Crystal & Symmetry & System & Theory & Remark & Result \\
\hline
InGaZnO$_4$ with an amorphous structure & - & O atom (bonded to 1 In, 1 Ga and 2 Zn; 3.91 Å from the defect) at interstitial H (charge -1; as H on metal; nearest metals Ga at 1.6 Å, Ga at 2.6 Å, In at 2.7 Å, Zn at 2.9 Å and Ga at 3.0 Å) & LAK on r2SCAN geometries & such values missed their lab check; a learned potential made the glass; usually not the lowest form at this charge & ¹⁷O C_Q -2.14 MHz \\
amorphous Si3N4 with 4.3 NH2 and 4.3 NH per nm² & - & etch step (*N)3SiF + HF(g) + H2O(g) → (*N)2SiF2 + *NH + H2O(g) (HF breaking the Si-N back bond, with H2O as the proton's relay), Si site with initial d(Si–F) = 1.59 Å and d(Si–N) = 1.73, 1.76, 1.78 Å, 1.16 nm² supercell & HSE06-D3(BJ)//r2SCAN+rVV10 & r2SCAN+rVV10 missed its lab check on barriers; its edge-sharing tetrahedra may be unusually reactive; one patch of a glass that a learned potential made; one site of one small amorphous model; the surface is metastable, as it has a lower form & activation energy from the adsorbed state 1.34 eV; TS energy relative to separated reactants -0.13 eV \\
SiO$_2$ on polar GaN surfaces & - & Ga atom (bonded to 4 N at 1.92 to 1.99 Å; 1.3 Å into the GaN from the interface at the N face (000-1) of GaN) in a stack & r2SCAN ΔSCF on HSE06 geometries & atoms' shifts narrowly missed their lab check; one small model of the interface & Ga 2p BE shift (reference: mean peak position inside the GaN) 0.20 eV \\
reaction Al(C2H5)2(Cp)* → Al(C2H5)(Cp)* + C2H5* on Al/Rh-terminated RhAl(110) & - & - & RPBE//rev-vdW-DF2 & this method puts whole depositions too far uphill & surface reaction energy ΔE, each adsorbate in its own cell -0.33 eV \\
the gas-phase dissociative electron attachment e⁻ + Ti(OMe)2 → Ti(OMe)⁻ + OCH3 & - & - & r2SCAN-D4//ωB97X-D3(BJ) & not checked against measurements & thermodynamic energy threshold E$_{thr}$ at 0 K 4.27 eV \\
CHCHC(ads) on TiN(100) with N/Ti termination & - & - & rev-vdW-DF2 & - & closest C(ads)–N(surf) contact 1.40 angstrom; closest C(ads)–Ti(surf) contact 2.08 angstrom; longest C-C bond length in the adsorbate 1.44 angstrom; d(C–H) in the adsorbate 1.10 angstrom \\
tin cluster (n = 5) on a bare MgO(100) substrate & - & adsorption only, no surface reaction & r2SCAN+rVV10 & this method missed its lab check; the flat form isn't level & energy of the heaped or upright form less the flat-lying form -0.18 eV \\
amorphous MoO$_3$ with 4.1 OH/nm² (model of the native oxide on Mo) & - & reaction O-H* + Hf(OtBu)4 → O-Hf(OtBu)3* + tBuOH (Hf(OtBu)4 = tetrakis(tert-butoxo)hafnium), at a gas pressure of 10 Pa, in a 1.46 nm² simulation cell & transition-state theory on HSE06-D3(BJ)//r2SCAN+rVV10 & r2SCAN+rVV10 missed its lab check on sticking probabilities; a structure isn't fully relaxed; an upper limit; no saddle was found; one patch of a glass that a learned potential made; with estimated vibrations & log10 of the net turnover frequency in s⁻¹ at 150 °C, neglecting competing reactions 4.1; log10 of the net turnover frequency in s⁻¹ at 250 °C, neglecting competing reactions 4.0; log10 of the net turnover frequency in s⁻¹ at 350 °C, neglecting competing reactions 4.0; log10 of the net turnover frequency in s⁻¹ at 450 °C, neglecting competing reactions 3.9 \\
CaAgBi intermetallic & P6$_3$/mmc, hexagonal & cell and coordinates from the r²SCAN meta-GGA & LAK + Boltzmann transport with a constant mean free path & the same calculation in r2SCAN missed its lab check; without dispersion, so weakly bound layers or chains may lie too far apart; its Fermi surface is small, so slight doping could change this greatly; the mean Hall coefficient's sign depends on the scattering that is assumed; so anisotropic that a polycrystal's value can lie far from the mean & initial slope dρ_H/dB of the ordinary Hall resistivity for B ∥ a at 295 K (negative if electron-like) -361 ×10⁻¹⁰ m³/C; ordinary weak-field Hall coefficient at 295 K with the field along the c axis (negative for electron-like carriers) 45.6 ×10⁻¹⁰ m³/C; directionally averaged low-field Hall coefficient R$_0$ at T = 295 K -225 ×10⁻¹⁰ m³/C \\
ditungsten nitride & I4$_1$/amd, tetragonal & randomly distributed N vacancies, 19% of N sites, equivalent to 6.2 per 100 total lattice sites, no thermal vibrations, isotropic average & PBEsol + Kubo-Greenwood & not checked against measurements & electrical resistivity in the T → 0 limit 66.6 μΩ·cm; concentration-normalised residual resistivity of the defects 11 μΩ cm per % of sites \\
zinc blende ZnS & - & point defect N$_\text{S}$, lowest-energy configuration for each charge state & HSE06 & not checked against measurements & relaxation volume of the defect with charge -1, electron chemical potential at the VBM -19.9 Å^3; trace of the relaxation volume tensor for q = -1, E$_F$ at the CBM -30.0 Å^3; rate of change of the formation energy with equibiaxial tensile strain in (001), charge -1, Fermi level at the top of the valence band 77 meV/%; linear coefficient of E$_f$(ε) for uniaxial stress in the [110] direction, ε > 0 in tension, charge state -1, ε$_F$ at the VBM 39 meV/% \\
α-quartz SiO2(0001) with 9.7 geminal silanols per nm², then modified (OH replaced by Cl: 0.7 per nm²) & - & recoil ejection of Cl from the surface, kick along the outward normal to the Cl atom, which has 1 Cl-Si bond to the surface and is outermost, 1.44 nm² cell at 0 K & RPBE on r2SCAN geometries & not checked against measurements & unrelaxed binding energy of Cl (cost of removal as a neutral atom, all atoms fixed) 4.69 eV \\
reaction Ti(N(CH3)2)* + H* → Ti* + HN(CH3)2* on Si/Ti-terminated C54-TiSi2(131) (axes a < b < c) & - & - & RPBE//rev-vdW-DF2 & this method puts whole depositions too far uphill & surface reaction energy ΔE, each adsorbate in its own cell 0.20 eV \\
*CH$_3$CH$_2$NHCH$_3$ → *CH$_3$CHNHCH$_3$ + *H over Ru(10-15) & - & - & optB88-vdW//rev-vdW-DF2 & not checked against measurements & surface reaction energy ΔE, each adsorbate in its own cell -0.39 eV \\
MoNBr/β-Mo$_2$N(001) (mixed Mo/N termination) & - & - & optB88-vdW//rev-vdW-DF2 & the same calculation in rev-vdW-DF2 missed its lab check & E$_{form}$ using solid Mo and HBr, NH$_3$ and H$_2$ gases as references -1.56 eV \\
MoSi2 & I4/mmm & free-standing 0.78 nm thick (001) film, 6 atomic layers, both faces Si-terminated and cut 1.29 Å above the next Mo layer, with 9.7 O atoms/nm² adsorbed in an ordered layer on the top face, 300 K, current along [010] & PBEsol on rescaled r2SCAN geometries & not checked against measurements; partly reconstructed from the ideal cut; for the clean film: very sensitive to the Fermi level & ballistic conductance ratio G/G$_{clean}$ (same crystallographic direction) 0.775 \\
wurtzite GaN with Sc on 50% of the cation sites & - & (0001) film at +2% biaxial strain, one quasi-random Ga24Sc24N48 cell & r2SCAN & not checked against measurements & lattice parameter a 3.451 angstrom; c-axis lattice parameter 4.954 angstrom \\
Si(nPr)Cl3 adsorbed on Si0.5Ge0.5(100)-(2×1), with one H on each dimer atom & - & molecularly adsorbed at 0.82 per nm² & r2SCAN+rVV10 & one random arrangement of the alloy & shortest nonbonded Cl···Ge distance between adsorbate Cl and surface Ge 3.84 angstrom \\
free pair of neutral nickel and molybdenum atoms & - & lowest electronic state found, interaction energy divided by the bare nuclear Coulomb repulsion & scalar-relativistic r2SCAN & not checked against measurements & screening function at an interatomic distance of 0.25 Å 0.175; screening function at an interatomic distance of 0.3 Å 0.135; screening function at an interatomic distance of 0.35 Å 0.105; screening function at an interatomic distance of 0.4 Å 0.0838; screening function at an interatomic distance of 0.45 Å 0.0671; screening function at an interatomic distance of 0.5 Å 0.0545 \\
alpha-alumina & R-3c, rhombohedral & point defect V$_\text{Al}$, spin-polarized, total moment 2 μB at charge state -1 and 1 μB at charge state -2, not the lowest-energy structure but a metastable one at charge state -1 & DD-r2SCAN & from an extrapolated curve; such barriers missed their lab check, and real ones can be far lower & classical thermal barrier for hole capture from the 1D configuration-coordinate model, starting charge state -2 0.25 eV \\
an isolated pair of neutral B and P atoms & - & lowest electronic state found, spin-unrestricted & scalar-relativistic LDA & unlike r2SCAN's & net number of unpaired spins at a separation of 1.5 Å 0.00 \\
aqueous-phase P–F bond scission of [PH(O)$_2$-F]⁻ by OH⁻ & - & 3 more waters included explicitly, 1 mol dm⁻³ etchant, proceeds directly with no adduct & r2SCAN-D4/SMD//B3LYP-D4 & this method missed its lab check; continuum solvation is poor at so high a charge & Δ‡G at 25 °C (greatest increase from the reactants or any preceding local minimum) 79.4 kJ/mol; decadic logarithm of the Eyring–Polanyi rate per bond in s⁻¹ at 25 °C with etchant at 1 mol dm⁻³ -1.1 \\
amorphous indium zinc oxide with an atomic In:Zn ratio of 5:1 & - & O atom (bonded to 4 In; 3.67 Å from the defect) at interstitial H (charge -1; as a hydroxyl; nearest metals In at 2.5 Å, In at 2.6 Å, In at 2.6 Å, In at 2.7 Å and In at 3.0 Å) & r2SCAN & not checked against measurements; a learned potential made the glass; it may ionize in a larger cell; metals trap two of the electrons, and in HSE06 such forms are almost never as stable as charge +1; includes a lasting rearrangement of the glass; without the cell's charged background, about 0.2 eV higher per unit of positive charge; with the core hole its sign may differ & initial-state contribution to the O 1s binding energy shift from the average over O atoms in the defect-free film -0.14 eV; ΔE$_B$(O 1s, initial state) with respect to the same site in the defect-free cell 0.00 eV \\
scandium platinum silicide ScPtSi & Pnma, orthorhombic & r2SCAN-relaxed structure, b < a < c & LAK + Boltzmann transport with a constant relaxation time & the same calculation in r2SCAN missed its lab check on Hall coefficients for a constant mean free path; so anisotropic that a polycrystal's value can lie far from the mean & initial slope dρ_H/dB of the ordinary Hall resistivity for B ∥ a at 295 K (negative if electron-like) 5.74 ×10⁻¹⁰ m³/C; ordinary R$_H$ at 295 K (H ∥ b, low-field limit, negative if electron-like) 1.53 ×10⁻¹⁰ m³/C; ordinary weak-field Hall coefficient at 295 K with the field along the c axis (negative for electron-like carriers) 2.74 ×10⁻¹⁰ m³/C; directionally averaged low-field Hall coefficient R$_0$ at T = 295 K 3.34 ×10⁻¹⁰ m³/C \\